Calculated properties

formula, case, theory, remark, result
aqueous cleavage of the Si-O bond of Si(OH)3-OC(O)CH3 (a cluster model of deposited SiO2) by water (helped by H3PO4), "1 M etchant, 3 more waters treated explicitly, associative channel", ωB97M-V/C-PCM//B3LYP-D4, this method missed its lab check; the change with temperature is unreliable, "log10 k (Eyring, per bond, k in s⁻¹, 80 °C, 1 M etchant) 3.4; log10 k (Eyring, per bond, k in s⁻¹, 160 °C, 1 M etchant) 3.0"
the aqueous cleavage of the Ti-N bond of Ti(OH)3-NHTi(OH)3 (a cluster model of the oxidised surface of a nitride of Ti) by Cl⁻, "3 further explicit waters, etchant at 1 mol/L, a path on which the metal first binds the new group", PBE0-D3(BJ)/SMD//B3LYP-D4, "this method missed its lab check; the change with temperature is unreliable; the metal has fewer neighbors than in many solids, so may react far more easily than its film; the metal may hold too few waters; ωB97M-V's barriers on metals are below measured ones; forms with a further bridge, which can be much lower, were left out", "log10 k (Eyring, per bond, k in s⁻¹, 80 °C, 1 M etchant) 8.7"
the aqueous cleavage of the Al-O bond of AlCl2(H2O)-OAl(OH)2(H2O) (a cluster model of Al2O3) by HF with H3O⁺, "3 further explicit waters, etchant at 1 mol/L, its parts already together, a path on which the metal first binds the new group", r2SCAN-D4/SMD//B3LYP-D4, "this method missed its lab check; the change with temperature is unreliable; the metal has fewer neighbors than in many solids, so may react far more easily than its film; the metal may hold too few waters; ωB97M-V's barriers on metals are below measured ones; forms with a further bridge, which can be much lower, were left out", "log₁₀(k_TST/s⁻¹) per bond (80 °C, [preassociated etchant] = 1 M) 6.6"
aqueous cleavage of the Si-N bond of Si(OSi(OH)3)(OH)2-NHSiH3 (a cluster model of nitride with silica on it) by two HF, "with 3 extra water molecules treated explicitly, 1 mol L⁻¹ preassembled etchant, via an associative pathway", LC-ωPBE-D3(BJ)/SMD//B3LYP-D4, this method missed its lab check; the change with temperature is unreliable; ωB97M-V's Si-N barriers are far below those from measured etch rates, "log₁₀(k_TST/s⁻¹) per bond (80 °C, [preassociated etchant] = 1 M) 5.9"
the aqueous oxidation of the Si-Ge bond of Si(GeH3)(OH)F-GeH3 (a cluster model of SiGe) by HO2⁻, "3 further explicit waters, etchant at 1 mol/L, multistep oxidation", r2SCAN-D4/SMD//B3LYP-D4, this method missed its lab check; the change with temperature is unreliable; ωB97M-V's barriers for Ge and SiGe are far above those from measured etch rates, "log10 k (Eyring, per bond, k in s⁻¹, 80 °C, 1 M etchant) 6.7"
the aqueous cleavage of the Ga-N bond of Ga(OH)F(H2O)-NHGa(OH)2(H2O) (a cluster model of GaN) by HF, "3 further explicit waters, etchant at 1 mol/L, a path on which the metal first binds the new group", PBE0-D3(BJ)/SMD//B3LYP-D4, "this method missed its lab check; the change with temperature is unreliable; the metal has fewer neighbors than in many solids, so may react far more easily than its film; the metal may hold too few waters; ωB97M-V's barriers on metals are below measured ones; forms with a further bridge, which can be much lower, were left out", "log10 k (Eyring, per bond, k in s⁻¹, 80 °C, 1 M etchant) 3.7"
"Si–C bond scission in Si(CH₃)(OH)₂-CH₃, a molecular model of low-k organosilicate glass, via acidic hydrolysis with H₃O⁺ in water", "reactants plus 3 explicit H2O, etchant conc. 1 M, dissociative mechanism", DLPNO-CCSD(T)/CBS//B3LYP-D4 plus ωB97M-V/SMD solvation, "this method missed its lab check; the change with temperature is unreliable; probably too high, as the hydronium must stay beside the bond", "log10 k (Eyring, per bond, k in s⁻¹, 80 °C, 1 M etchant) -14.1; log10 k (Eyring, per bond, k in s⁻¹, 160 °C, 1 M etchant) -10.9"
"Ge-H bond cleavage in GeH₂(SiH₃)-H, a SiGe cluster model, by aqueous acid hydrolysis with H₃O⁺", "microsolvated by 3 additional H2O, c(etchant) = 1 mol/L, direct path without an adduct", ωB97M-V/C-PCM//B3LYP-D4, this method missed its lab check; the change with temperature is unreliable; ωB97M-V's barriers for Ge and SiGe are far above those from measured etch rates, "log10 k (Eyring, per bond, k in s⁻¹, 80 °C, 1 M etchant) -10.5; log10 k (Eyring, per bond, k in s⁻¹, 160 °C, 1 M etchant) -7.7"
aqueous cleavage of the Si-O bond of SiF3-OAl(OH)3⁻ (a cluster model of a silicate of Al) by acid hydrolysis with H3O⁺, "1 M etchant, 3 more waters treated explicitly, associative channel", LC-ωPBE-D3(BJ)/SMD//B3LYP-D4, "this method missed its lab check; the change with temperature is unreliable; the metal has fewer neighbors than in many solids, so may react far more easily than its film; the metal may hold too few waters; forms with a further bridge, which can be much lower, were left out", "log10 k (Eyring, per bond, k in s⁻¹, 80 °C, 1 M etchant) 5.9; log10 k (Eyring, per bond, k in s⁻¹, 160 °C, 1 M etchant) 5.4"
oxidation of the Ge–Ge bond in the germanium cluster model GeH₂(GeH₃)–GeH₃ by HO₂⁻ in aqueous solution, "4 additional explicit water molecules, 1 M etchant, single-step oxidation", ωB97M-V/C-PCM//B3LYP-D4, "this method missed its lab check; the change with temperature is unreliable; probably too high, as this functional overestimates saddles with a long O-O bond; ωB97M-V's barriers for Ge and SiGe are far above those from measured etch rates", "log10 k (Eyring, per bond, k in s⁻¹, 80 °C, 1 M etchant) -5.3"
"the aqueous cleavage of the Ga-O bond of Ga(OH)2(H2O)-OSn(OH)3 (a cluster model of an oxide of In, Ga, Zn or Sn, such as IGZO or ITO) by oxalic acid", "3 further explicit waters, etchant at 1 mol/L, a path on which the metal first binds the new group", LC-ωPBE-D3(BJ)/SMD//B3LYP-D4, "this method missed its lab check; the change with temperature is unreliable; the metal has fewer neighbors than in many solids, so may react far more easily than its film; the metal may hold too few waters; ωB97M-V's barriers on metals are below measured ones; forms with a further bridge, which can be much lower, were left out", "log10 k (Eyring, per bond, k in s⁻¹, 80 °C, 1 M etchant) 5.2"
aqueous-phase scission of the silicon–oxygen bond in Si(OH)₂F-OSiH₃ (a molecular model for SiO₂) by H₃PO₄, "microsolvated with 1 extra H2O, 1 mol·L⁻¹ etchant, associative (via adduct)", r2SCAN-D4/SMD//B3LYP-D4, this method missed its lab check; the change with temperature is unreliable, "log10 k (Eyring, per bond, k in s⁻¹, 80 °C, 1 M etchant) 3.7; log10 k (Eyring, per bond, k in s⁻¹, 160 °C, 1 M etchant) 3.5"
Si-O bond-breaking step in wet etching of SiGe (modeled by the Si(GeH₃)₃-OH cluster) by liquid water, "in neat water with 3 additional explicit waters, associative route", r2SCAN-D4/SMD//B3LYP-D4, this method missed its lab check; the change with temperature is unreliable, log10 of the pseudo-first-order Eyring rate constant per bond in s⁻¹ at 80 °C in pure water 0.8; log10 of the pseudo-first-order Eyring rate constant per bond in s⁻¹ at 160 °C in pure water 1.4
Si–Si bond of the Si cluster SiH(SiH₃)(OH)–SiH₃ oxidized by aqueous CH3C(O)OOH in the presence of HF, "3 more explicit waters, c(etchant) = 1 mol/L, etchant preassembled, oxidation in multiple steps", PBE0-D3(BJ)/SMD//B3LYP-D4, this method missed its lab check; the change with temperature is unreliable, "log₁₀(k_TST/s⁻¹) per bond (80 °C, [preassociated etchant] = 1 M) 0.6"
Si–Si oxidation by ClO⁻(aq) in silicon modeled as the SiH(OH)₂-SiH₃ cluster, "stepwise oxidative pathway, 1 M etchant, 3 added explicit waters", PBE0-D3(BJ)/SMD//B3LYP-D4, "this method missed its lab check; the change with temperature is unreliable; only the oxidant's O transfer was searched, and its Cl transfer may be much faster", "log10 k (Eyring, per bond, k in s⁻¹, 80 °C, 1 M etchant) 6.0"
the aqueous cleavage of the Si-O bond of SiF3-OSn(OH)3 (a cluster model of a silicate of Sn) by acid hydrolysis with H3O⁺, "3 further explicit waters, etchant at 1 mol/L, associative path", PBE0-D3(BJ)/SMD//B3LYP-D4, "this method missed its lab check; the change with temperature is unreliable; a structure keeps a stray imaginary mode; the metal has fewer neighbors than in many solids, so may react far more easily than its film; the metal may hold too few waters; forms with a further bridge, which can be much lower, were left out", "log10 k (Eyring, per bond, k in s⁻¹, 80 °C, 1 M etchant) 6.6; log10 k (Eyring, per bond, k in s⁻¹, 160 °C, 1 M etchant) 6.7"
Si–C bond cleavage in SiF₃-CH₂Si(OH)₃ (SiC or SiCO cluster model) via acid hydrolysis with H₃O⁺ in water, "1 M etchant, 3 more waters treated explicitly, associative channel", PBE0-D3(BJ)/SMD//B3LYP-D4, "this method missed its lab check; the change with temperature is unreliable; probably too high, as the hydronium must stay beside the bond", "log10 k (Eyring, per bond, k in s⁻¹, 80 °C, 1 M etchant) -15.3; log10 k (Eyring, per bond, k in s⁻¹, 160 °C, 1 M etchant) -12.2"
hydrolysis of the Si–N bond in the silicon nitride cluster model Si(NH₂)₂(OH)-NHSiH₃ by water in aqueous solution, "in neat water with 4 additional explicit waters, associative route", ωB97M-V/C-PCM//B3LYP-D4, this method missed its lab check; the change with temperature is unreliable; ωB97M-V's Si-N barriers are far below those from measured etch rates, log10 of the pseudo-first-order Eyring rate constant per bond in s⁻¹ at 80 °C in pure water 0.7; log10 of the pseudo-first-order Eyring rate constant per bond in s⁻¹ at 160 °C in pure water 1.1
"the aqueous cleavage of the Si-Ge bond of Si(OH)-Ge at a corner of a ten-atom cage cut from silicon and capped with H, as on a (111) face, with Si elsewhere (a cluster model of SiGe) by OH⁻", "3 further explicit waters, etchant at 1 mol/L, direct path with no adduct", LC-ωPBE-D3(BJ)/SMD//B3LYP-D4, this method missed its lab check; the change with temperature is unreliable; ωB97M-V's barriers for Ge and SiGe are far above those from measured etch rates, "log10 k (Eyring, per bond, k in s⁻¹, 80 °C, 1 M etchant) 3.0"
Si–Si bond of the Si cluster Si(SiH₃)₃–SiH₃ oxidized by aqueous CH3C(O)OOH in the presence of HF, "3 more explicit waters, c(etchant) = 1 mol/L, etchant preassembled, oxidation in multiple steps", r2SCAN-D4/SMD//B3LYP-D4, this method missed its lab check; the change with temperature is unreliable, "log₁₀(k_TST/s⁻¹) per bond (80 °C, [preassociated etchant] = 1 M) -3.1"
the aqueous oxidation of the Si-C bond of Si(OH)2F-CH3 (a cluster model of a low-k organosilicate) by H2SO5, "3 further explicit waters, etchant at 1 mol/L, its parts already together, multistep oxidation", r2SCAN-D4/SMD//B3LYP-D4, this method missed its lab check; the change with temperature is unreliable, "log₁₀(k_TST/s⁻¹) per bond (80 °C, [preassociated etchant] = 1 M) -1.7; log₁₀(k_TST/s⁻¹) per bond (130 °C, [preassociated etchant] = 1 M) -1.1"
HF-induced cleavage of the Si-C bond of SiF₃-CH₂OH in water (cluster model of an as-deposited or plasma-treated low-k film), "1 M etchant, 3 more waters treated explicitly, associative channel", r2SCAN-D4/SMD//B3LYP-D4, this method missed its lab check; the change with temperature is unreliable, "log10 k (Eyring, per bond, k in s⁻¹, 80 °C, 1 M etchant) -3.8"
Si-Si bond cleavage in SiH(SiH₃)₂-SiH₃ (a cluster model of silicon) by HF in aqueous solution, "microsolvated with 1 extra H2O, 1 mol·L⁻¹ etchant, associative (via adduct)", ωB97M-V/C-PCM//B3LYP-D4, this method missed its lab check; the change with temperature is unreliable, "log10 k (Eyring, per bond, k in s⁻¹, 80 °C, 1 M etchant) -16.0"
the aqueous cleavage of the Si-O bond of Si(OH)2F-OSiH3 (a cluster model of SiO2) by HF, "4 further explicit waters, etchant at 1 mol/L, associative path", DLPNO-CCSD(T)/CBS//B3LYP-D4 plus ωB97M-V/SMD solvation, this method missed its lab check; the change with temperature is unreliable, "log10 k (Eyring, per bond, k in s⁻¹, 80 °C, 1 M etchant) 4.0"
oxidation of SiF₃-Si(SiH₃)(GeH₃)₂ (a cluster analogue of SiGe) at its Si-Si linkage by H₂O₂ in aqueous media, "stepwise oxidative pathway, 1 M etchant, 3 added explicit waters", LC-ωPBE-D3(BJ)/SMD//B3LYP-D4, this method missed its lab check; the change with temperature is unreliable, "log10 k (Eyring, per bond, k in s⁻¹, 80 °C, 1 M etchant) -1.5"
the aqueous cleavage of the Ge-Si bond of Ge(SiH3)(OH)2-SiH3 (a cluster model of SiGe) by HF, "6 further explicit waters, etchant at 1 mol/L, associative path", r2SCAN-D4/SMD//B3LYP-D4, this method missed its lab check; the change with temperature is unreliable; ωB97M-V's barriers for Ge and SiGe are far above those from measured etch rates, "log10 k (Eyring, per bond, k in s⁻¹, 80 °C, 1 M etchant) -9.1"
aqueous cleavage of the Ge-Ge bond of Ge(OGeH₃)(GeH₃)₂-GeH₃ (a cluster model of germanium under its native oxide) by HF₂⁻, "microsolvated by 3 additional H2O, c(etchant) = 1 mol/L, direct path without an adduct", ωB97M-V/C-PCM//B3LYP-D4, this method missed its lab check; the change with temperature is unreliable; ωB97M-V's barriers for Ge and SiGe are far above those from measured etch rates, "log10 k (Eyring, per bond, k in s⁻¹, 80 °C, 1 M etchant) -9.1"
aqueous cleavage of the Si-O bond of Si(OH)2-O in the ring Si(OH)2O(SiH2O)2 (a cluster model of strained SiO2) by OH⁻ with N(CH3)4⁺, "with 3 extra water molecules treated explicitly, 1 mol L⁻¹ preassembled etchant, via an associative pathway", PBE0-D3(BJ)/SMD//B3LYP-D4, this method missed its lab check; the change with temperature is unreliable, "log₁₀(k_TST/s⁻¹) per bond (80 °C, [preassociated etchant] = 1 M) 3.9"
breaking of the silicon-silicon bond in Si(OH)₃-SiH₂F (a molecular model of silicon) by the HF₂⁻ ion in water, "1 M etchant, 3 more waters treated explicitly, associative channel", DLPNO-CCSD(T)/CBS//B3LYP-D4 plus ωB97M-V/SMD solvation, this method missed its lab check; the change with temperature is unreliable, "log10 k (Eyring, per bond, k in s⁻¹, 80 °C, 1 M etchant) 1.4"
Ge(SiH₃)₂(OH)-GeH₃ SiGe cluster model with its Ge-Ge bond oxidized by peroxyacetic acid in aqueous solution, "3 additional explicit water molecules, 1 M etchant, single-step oxidation", LC-ωPBE-D3(BJ)/SMD//B3LYP-D4, this method missed its lab check; the change with temperature is unreliable; ωB97M-V's barriers for Ge and SiGe are far above those from measured etch rates, "log10 k (Eyring, per bond, k in s⁻¹, 80 °C, 1 M etchant) -10.2"
Si-H oxidation of SiF₃-H by ClO⁻(aq), "stepwise oxidative pathway, 1 M etchant, 3 added explicit waters", ωB97M-V/C-PCM//B3LYP-D4, "this method missed its lab check; the change with temperature is unreliable; only the oxidant's O transfer was searched, and its Cl transfer may be much faster", "log10 k (Eyring, per bond, k in s⁻¹, 80 °C, 1 M etchant) 2.9"
aqueous Si-N scission of Si(NH₂)F₂-N(SiH₃)₂ (SiN cluster model) by 2 HF, "with 3 extra water molecules treated explicitly, 1 mol L⁻¹ preassembled etchant, via an associative pathway", PBE0-D3(BJ)/SMD//B3LYP-D4, "this method missed its lab check; the change with temperature is unreliable; rough, as its top isn't a saddle; ωB97M-V's Si-N barriers are far below those from measured etch rates", "log₁₀(k_TST/s⁻¹) per bond (80 °C, [preassociated etchant] = 1 M) 5.7"